[r²SCAN+rVV10] clean cation-polar (A) GaAs(111)-2×2 surface, reaction Al(CH3)3(g) → Al(CH3)2* + CH3* (dissociative adsorption; Al(CH3)2 goes to the As atom and CH3 to the Ga atom) at two bonded surface atoms (bare Ga and bare As), slab model with a 1.66 nm² lateral cell: new Al-As bond length in the product = 2.52 Å, new C-Ga bond length in the product = 1.98 Å